DFT results

| formula | space group | method | result |
|---|---|---|---|
| tetragonal F1 Gd1 S1 | P4/nmm, no. 129 | DFT-r2SCAN | K0 111 GPa |
| orthorhombic Cr3 Si2 V3 | Pmm2, no. 25 | DFT-r2SCAN | PDOS(EF) of vanadium 3d orbitals per eV per atom of V 0.50; PDOS(EF) of chromium 3d orbitals per eV per atom of Cr 0.51; PDOS(EF) of silicon 3p orbitals per eV per atom of Si 0.063 |